{"formula": "Hf3ZrO8", "sg": "I-42m", "case": "neutral V_Hf (site 2 of 2), 24-atom cell, chemical potentials of the pure elements", "xc": "vdW-DF-cx", "remark": "doubtful: it includes the strain energy of another functional's geometry", "formation energy [eV]": 16.74}
{"formula": "LaLuO3", "sg": "P-3m1", "case": "neutral V_Lu, 30-atom cell, chemical potentials of the pure elements", "xc": "DFT (r2SCAN)", "remark": "doubtful: it includes the strain energy of another functional's geometry", "formation energy [eV]": 13.44}
{"formula": "Al2NP", "sg": "R3m", "case": "neutral O_i, (0001) biaxial strain ε = -1.5% (indexed on the ordered crystal's axes), 28 atoms per cell, elemental reference states", "xc": "DFT (LDA)", "remark": "doubtful: it includes the strain energy of another functional's geometry", "formation energy [eV]": -2.79}
{"formula": "MoWSe4", "sg": "P-6m2", "case": "neutral W-on-Mo antisite, 24-atom cell, from the pure elements", "xc": "rev-vdW-DF2", "formation energy [eV]": 0.38}